Calculated properties

Q: What does DFT-r2SCAN give for the Ti-Zn-In compound TiZnIn2 (space group P4/mmm)?
A: The length of lattice vector a is 4.237 angstrom and the cell parameter along the c axis is 4.131 angstrom.

Task: estimate the DFT-r2SCAN result for indium incorporated on the antimony sublattice (3-fold site) in kagome metal potassium vanadium antimonide (1 out of 15).
Answer: length of lattice vector a 5.442 angstrom, cell parameter along the c axis 9.237 angstrom, average bond length at the dopant site (3 nearest neighbors) 2.858 angstrom and relative change in volume per atom -0.304 %